| Formula | Symmetry | Method | Static Kurtz–Perry effective NLO coefficient dKP [pm/V] | Largest static nonlinear optical coefficient d for parallel polarisations [pm/V] |
|---|---|---|---|---|
| hexagonal lithium cadmium borate | - | r2SCAN, static, by perturbation theory | 2.25 | 3.26 |
| ordered Mg0.5Hg1.5F3 | R32, #155 | r2SCAN, static, by perturbation theory | 2.70 | 3.91 |
| Li2CdGeS4 | I-4, #82 | r2SCAN, static, by perturbation theory | 9.48 | 12.95 |
| KH4Cl5 | I-42m, #121 | r2SCAN, static, by perturbation theory | 0.93 | 1.27 |
| BiBeHBO4(OH) | P1, #1 | r2SCAN, static, by perturbation theory | 3.39 | 5.57 |
| hydrogen silsesquioxane (H2Si2O3) | P6mm, #183 | r2SCAN, static, by perturbation theory | 0.63 | 0.80 |
| rubidium niobate (RbNbO3) | R3m, #160 | r2SCAN, static, by perturbation theory | 16.03 | 20.62 |
| SnHPO3·H2O | P1 | r2SCAN, static, by perturbation theory | 1.71 | 3.12 |
| BiTeF | P3m1, #156 | r2SCAN, static, by perturbation theory | 94.98 | 166.16 |
| BaTeO3 | R3m | r2SCAN, static, by perturbation theory | 11.68 | 15.94 |
| LiPbBiF8 | I-4, #82 | r2SCAN, static, by perturbation theory | 5.51 | 7.53 |
| LiCdPS4 | I-4, #82 | r2SCAN, static, by perturbation theory | 10.40 | 14.21 |
| SrRuPbH6 | F-43m | r2SCAN, static, by perturbation theory | 35.40 | 48.36 |
| Nb2Se3Cl4 | P1, #1 | r2SCAN, static, by perturbation theory | 8.70 | 14.62 |
| Na4MoO5 | I4, #79 | r2SCAN, static, by perturbation theory | 1.01 | 2.38 |
| Cs2Pb2O3 | I213, #199 | r2SCAN, static, by perturbation theory | 1.13 | 1.54 |